Simulation summary

According to DFT-r2SCAN, SrCaScCuO₆ (space group F4̄3m) (remark: doubtful: the cell and its end members may not have kept one structure) has a formation energy referenced to the Fm3̄m phases of Sr₂ScCuO₆ and Ca₂ScCuO₆ of 3.489 meV atom⁻¹.